Computed values

Crystal & Space group & System & Functional & Remark & Result \\
\hline
TaCaBa$_2$O$_6$ & #12 & - & r2SCAN & - & N(E) within ~0.4 eV of E$_F$ 0.867 states/eV per atom \\
Zn$_2$Cu$_7$Y$_3$ & #12 & neutral vacancy on the Cu sublattice (6-fold site), 36-atom supercell & r2SCAN & - & average outward breathing displacement of the defect's nearest neighbours 0.027 Å; largest atomic shift in the host crystal 0.048 Å \\
Cu2SnBr6 & R-3 & sheet, 1 layer & rVV10 & - & cleavage energy E$_{cl}$ 0.30 J/m^2 \\
VMgO$_3$ & #63 & (110) slab, d$_{slab}$ = 18.6 Å & N12-SX & - & largest atomic spin magnetic moment 0.965 μB \\
Rh$_5$Ta$_4$ & #139 & (100) slab, d$_{slab}$ = 16.8 Å & r2SCAN+SOC & doubtful: it includes the strain energy of another functional's geometry & surface energy 2.78 J/m^2 \\
BiInMg$_2$ & #123 & Sb-on-Bi substitution, substitution level 1/8 & r2SCAN+SOC & doubtful: it includes the strain energy of another functional's geometry & substitutional energy -0.25 eV \\
Al$_2$InGaTe$_2$Se$_2$ & Pm & - & PET-MAD-S 1.6+D3(BJ) (machine-learned potential) & - & bulk modulus K 27 GPa \\
Hf2ZrTiSe8 & C2/m & In substituting for Hf, 1 in 8 & rVV10 & - & substitutional energy 3.23 eV \\
SnSi$_7$C$_8$ & #25 & Ge-on-Si substitution (site 5 of 5), dopant: Ge, 14.3% & HISS+SOC & - & theoretical maximum bandgap in the neighbourhood of the Fermi energy 2.402 eV; theoretical energy gap between occupied and unoccupied states 2.402 eV \\
Sn$_4$Au$_3$ & - & thin (100)-oriented layer, approximately 8 Å thick, indexed in the ordered unit cell, with In on the outermost Sn sites & HSE06 & - & work function φ 4.12 eV \\
BiSb$_2$As$_5$Te$_6$ & #6 & - & LDA & doubtful: it relaxed to a cell whose proportions differ from the given one's by over 8% & ΔH$_{mix}$ relative to Bi$_3$As$_5$Te$_6$ (Pm) and Sb$_3$As$_5$Te$_6$ (Pm) 2.808 meV atom⁻¹ \\
BaRbBr$_3$ & #59 & (100) slab, d$_{slab}$ = 4.9 Å & LDA & - & electron affinity (EA) 2.70 eV \\